| Crystal | Symmetry | Case | Method | Remark | Strain energy [meV/atom] | Average in-plane normal stress (+ tensile, − compressive) [GPa] |
|---|---|---|---|---|---|---|
| Ta2O5 | Pmmn | -1% biaxial strain in the (001) plane | PET-OMAD-S (machine-learned potential) | doubtful | 4.433 | -4.965 |